First-principles data

Calculations on V2Ir3Zn in P4/mmm with OFR2 yield an average DOS within approximately ±0.2 eV of the Fermi level of 0.888 states/eV per atom.

With DFT (PBEsol), we obtain for UPdSn (10-10) in P6_3/mmc (12.8 Å film) an average DOS within approximately ±0.2 eV of the Fermi level of 1.548 states/eV per atom, a DOS spin polarization near EF of 60.69 % and a maximum atom-resolved spin moment of 2.205 μ_B.

Calculations on Sr2Ca2Zn3 in R-3m with hybrid DFT (HSE06) yield an average DOS within approximately ±0.2 eV of the Fermi level of 0.559 states/eV per atom.

Calculations on MnPd4Al5 (110) in P4/mmm (4.3 Å film) with DFT (PBEsol) (remark: doubtful) yield an average DOS within approximately ±0.2 eV of the Fermi level of 0.535 states/eV per atom and a DOS spin polarization near EF of 2.55 %.

Calculations on ScPt3Al2 (10-10) in P6_3/mmc (11.1 Å film) with r2SCAN+SOC yield an average DOS within approximately ±0.2 eV of the Fermi level of 0.491 states/eV per atom.

Calculations on RuPt2 (001) in I4/mmm (5.8 Å film) with r2SCAN+SOC (remark: doubtful) yield an average DOS within approximately ±0.2 eV of the Fermi level of 1.317 states/eV per atom.

Calculations on a (100)-oriented film of TaW4Mo4 (about 10 Å thick (on the ordered crystal's own axes), with Nb for the outermost Mo) with hybrid DFT (HSE06) yield an average DOS within approximately ±0.2 eV of the Fermi level of 0.488 states/eV per atom.

Calculations on Hf2CrN3 (001) in I4/mmm (6.6 Å film) with hybrid DFT (HSE06) yield an average DOS within approximately ±0.2 eV of the Fermi level of 0.206 states/eV per atom, a DOS spin polarization near EF of 0.03 % and a maximum atom-resolved spin moment of 3.086 μ_B.

Calculations on BaSr4Ca8 (110) in C2/m (15.5 Å film) with hybrid DFT (HSE06) yield an average DOS within approximately ±0.2 eV of the Fermi level of 1.011 states/eV per atom.

With DFT (r2SCAN), we obtain for HfTiMnRh in P4mm an average DOS within approximately ±0.2 eV of the Fermi level of 0.226 states/eV per atom and a mean carrier speed at the Fermi energy of 3.951 10⁵ m/s.

Calculations on Sc4S (10-11) in R-3m (5.8 Å film) with HSE12s (remark: doubtful: the cells may differ in a second way, such as a distortion that only some of them made, so their differences needn't come from the stated change) yield an average DOS within approximately ±0.2 eV of the Fermi level of 1.060 states/eV per atom.

With DFT (PBEsol), we obtain for Y3NiCu2Al3 (10-10) in P-62m (12.0 Å film) an average DOS within approximately ±0.2 eV of the Fermi level of 0.891 states/eV per atom.